Computed values

SiTi (Cmmm, orthorhombic) by MACE-MPA-0 (machine-learned potential) -> energy of formation -0.5 eV per atom [expt.: SiTi (Pnma): formation enthalpy = -164.6 kJ/mol, or -0.853 eV/atom (298 K)]
CsRbH4P2O8 (Pm) by DFT-PBE -> density 2.881 g/cm³, mean distance to the nearest neighbour 1.474 Å, lattice constant a 4.957 Å, lattice constant b 6.361 Å, lattice constant c 7.858 Å, β of the conventional cell 106.4 °